vacancy-ordered double perovskite cesium zirconium iodide, (111) slab, film thickness 20.0 Å by SCAN => ionization potential 5.8 eV
InSb$_{3}$Se$_{4}$TeS, sheet by PET-OMAD-S (machine-learned potential) => E$_{mix}$ (reference: InSb$_{3}$Se$_{4}$Te$_{2}$ and InSb$_{3}$Se$_{4}$S$_{2}$ sheets of the same type) 22.83 meV/atom
Cu3Al (P21/m), neutral Cu vacancy (next to 5 Al and 7 Cu), 32-atom cell, Cu-rich by PBEsol => defect formation enthalpy ΔH$_{f}$ 1.0 eV
zinc-blende SiGe, (110) slab, 17.6 Å film with H-terminated surfaces by LDA => electron affinity 3.8 eV
WZ aluminum arsenide, (11-20) slab, film thickness 10.0 Å by AM05 => ionization potential 5.3 eV; vs expt.: AlAs (F-43m): ionisation energy = 6 eV
sodium tantalate (R3c), (11-20) slab, film thickness 11.0 Å by PBEsol => electron affinity 3.5 eV
PbSi5C6 (P3m1) by HSEsol => calculated largest eigenvalue gap in the neighborhood of the Fermi level 0.956 eV, calculated electronic gap between occupied and empty levels 0.956 eV
MoW$_{3}$ (Cmmm), (010) slab, film thickness 4.5 Å by r²SCAN+SOC => workfunction 4.6 eV
Al$_{2}$BP$_{3}$ (I-4m2), (100) slab, film thickness 7.2 Å by HSE06@PBE => calculated E$_{g}$ 1.0 eV
ferroelectric lithium tantalate (R3c) by PBE => ε$_{∞}$ (isotropic average) 5.076, directionally averaged long-wavelength refractive index 2.253, optical anisotropy Δn (n$_{e}$ − n$_{o}$) 0.022; vs expt.: electronic permittivity = 4.75 (single crystal, at 500 nm, along c, square of index near 500 nm, not long-wavelength limit), refractive index = 2.18 (at 633 nm, zero field), size of the birefringence = 0.006 (single crystal, at 589 nm)
NbTaLi$_{2}$O$_{6}$ (R3) by HSE06@PBE => calculated E$_{g}$ 6.1 eV
zinc-blende TiC (F-43m), (110) surface, 6.7 Å film by PBE => calculated minimum direct band gap 0.525 eV
GeSiN2O (Cm) by HSE06@PBE => calculated largest eigenvalue gap in the neighborhood of the Fermi level 5.146 eV, calculated electronic gap between occupied and empty levels 5.146 eV
phenacite-type germanium nitride, C substituting for N (site 1 of 2), 1 in every 16 substituted by HSE06@PBE => calculated electronic gap between occupied and empty levels 2.055 eV, M$_{tot}$ per cell 1 μB, maximum local spin moment 0.247 μB
lithium metagermanate (Cmc2$_{1}$), (100) slab, film thickness 14.5 Å by rigid-ion Morse (force field) => specific surface energy 0.7 J/m²
TiZrHfPb$_{3}$O$_{9}$ (P3m1) by PBE+U => calculated E$_{g}$ 2.8 eV
MnAlGe, (100) film, about 8 Å thick by PBEsol => magnetic moment per atom 0.8 μB/atom
FePd (R-3m) by PBEsol => DOS near E$_{F}$ (about ±0.2 eV) 0.948 states/eV per atom, ⟨v$_{F}$⟩ 3.609 10⁵ m/s, spin polarization around the Fermi energy -69.40 %, maximum local spin moment 2.959 μB; vs expt.: FePd (P4/mmm): ordered moment = 2.9 μB (for Fe, neutron diffraction)
baddeleyite-type NbNO (P2$_{1}$/c), (010) slab, film thickness 10.0 Å by PBEsol => ionization potential 3.1 eV
Ga$_{4}$CdZnO$_{8}$ (F-43m) by LDA => ΔE$_{f}$ -2.1 eV per atom
Si3Ge2Sn (Imm2), (100) surface, 8.1 Å film, hydrogen-capped by HSE06 => calculated minimum direct band gap 1.567 eV
Pb$_{3}$Sn$_{2}$Si$_{3}$ (P3m1), P substituting for Si (site 1 of 3), 16.7% P doping by LDA => DOS near E$_{F}$ (about ±0.4 eV) 0.224 states/eV per atom
boron nitride (P-6m2) by PET-OMat-S (machine-learned potential) (remark: doubtful: it includes the strain energy of another functional's geometry) => ΔE$_{f}$ -1.3 eV per atom; vs expt.: BN (hexagonal, P63/mmc): formation enthalpy = -60.2 kcal/mol (298 K, fluorine combustion calorimetry)
niobium, (001) film, with a thickness of about 10 Å by PBEsol => workfunction 3.7 eV